{"formula": "bare α-quartz SiO2(0001), closed by siloxane bridges", "case": "surface O atom (bonded to 2 Si; 0.1 Å below the surface's top heavy atom; one of 21 alike)", "xc": "r2SCAN ΔSCF on r2SCAN+rVV10 geometries", "remark": "its lab check passed, but had no case like this", "O 1s BE (vs. E_vac, one-point calibration to experiment) [eV]": 538.64, "binding energy offset of the oxygen 1s photoemission peak from the substrate's own peak [eV]": 0.32, "initial-state term of ΔEB(O 1s) relative to the substrate line [eV]": 0.05, "ΔBE_final(O 1s) vs. substrate peak [eV]": 0.27}
{"formula": "hydroxylated h-La2O3(0001) with 10.0 OH nm⁻²", "case": "surface O atom (bonded to H and 2 La, and to Hf of the adsorbate; 0.1 Å above the adsorbate-free surface's top heavy atom) beside the adsorbed product of the step O-H* + Hf(NMe2)4 → O-Hf(NMe2)3* + HNMe2, at a coverage of 0.83/nm²", "xc": "PBEsol ΔSCF on r2SCAN+rVV10 geometries", "remark": "its lab check passed, but had no case like this; one of several forms of this termination; the surface is metastable, as it has a lower form; the product may have lower forms; a little less sure, as it converged slowly", "O 1s XPS peak position on a binding-energy scale zeroed at the adsorbate-free surface's vacuum level and calibrated with one measured line [eV]": 534.82}
{"formula": "gaseous methyltrioxorhenium (ReO3Me)", "case": "O atom (bonded to Re; one of 3 alike), one molecule in free space", "xc": "RPBE ΔSCF on r2SCAN+rVV10 geometries", "remark": "its lab check passed, but lacked some of these elements", "O 1s BE (vs. E_vac, one-point calibration to experiment) [eV]": 538.12, "O 1s CLS relative to O coordinated to 2 H in an isolated H2O molecule [eV]": -1.78}
{"formula": "pristine platinum (111) substrate", "case": "O atom (in Cl2MoO; bonded to Mo) of the adsorbed product of the step MoO2Cl2 → MoOCl2* + O*, at a coverage of 0.94/nm²", "xc": "PBEsol ΔSCF on r2SCAN+rVV10 geometries", "remark": "its lab check passed, but had no case like this; the program warned about the relaxation's electronic state; the product may have lower forms", "O 1s core-level binding energy relative to EF (calibrated against one experimental peak) [eV]": 530.26}
{"formula": "amorphous Al2O3 with 7.2 OH per nm²", "case": "surface O atom (bonded to H and 2 Al, and to Ti of the adsorbate; donating an H bond to O; 1.4 Å below the adsorbate-free surface's top heavy atom) beside intact adsorbed TiF4, coverage 0.90 per nm²", "xc": "r2SCAN ΔSCF on r2SCAN+rVV10 geometries", "remark": "its lab check passed, but had no case like this; one small patch, and a learned potential made the glass; the surface is metastable, as it has a lower form; partly dissociated, with a bond stretched by over 18%; a bond of the surface opens", "O 1s XPS peak position on a binding-energy scale zeroed at the adsorbate-free surface's vacuum level and calibrated with one measured line [eV]": 537.20, "binding energy offset of the oxygen 1s photoemission peak from the substrate's own peak [eV]": 1.17, "initial-state term of ΔEB(O 1s) relative to the substrate line [eV]": 0.66, "ΔBE_final(O 1s) vs. substrate peak [eV]": 0.51}
{"formula": "amorphous Al2O3 between TiN(001) electrodes with 5.2 more O per nm²", "case": "O atom (bonded to 3 Al at 1.75 to 1.97 Å; 5.5 Å into the amorphous Al2O3 from the electrode's outer plane) in a stack", "xc": "PBEsol ΔSCF on r2SCAN geometries", "remark": "atoms' shifts narrowly missed their lab check; one small model of the interface; the stack has a lower, rebuilt form; the oxide's binding energies are probably too high", "O 1s core-level binding energy referenced to EF and calibrated against one experimental peak [eV]": 531.57}
{"formula": "TiN(100) (clean surface)", "case": "O atom (in OH; bonded to H, and to Ti of the surface; donating an H bond to O; one of 2 alike) of reacted H2O2 (split into 2 × OH (on Ti)), at a coverage of 0.86/nm²", "xc": "RPBE ΔSCF on r2SCAN+rVV10 geometries", "remark": "its lab check passed, but had no case like this; other products may be lower", "O 1s core-level binding energy relative to EF (calibrated against one experimental peak) [eV]": 530.54}
{"formula": "hydroxylated β-Ga2O3(010) surface with 5.8 terminal and 5.8 bridging OH groups per nm²", "case": "O atom (in ClMoO2; bonded to Mo, and to Ga of the surface; accepting an H bond from O) of the adsorbed product of the step O-H* + MoO2Cl2 → O-MoO2Cl* + HCl, at a coverage of 0.73/nm²", "xc": "r2SCAN ΔSCF on r2SCAN+rVV10 geometries", "remark": "its lab check passed, but had no case like this; the product may have lower forms", "O 1s XPS peak position on a binding-energy scale zeroed at the adsorbate-free surface's vacuum level and calibrated with one measured line [eV]": 536.21, "binding energy offset of the oxygen 1s photoemission peak from the substrate's own peak [eV]": 0.47, "initial-state term of ΔEB(O 1s) relative to the substrate line [eV]": 1.01, "ΔBE_final(O 1s) vs. substrate peak [eV]": -0.54}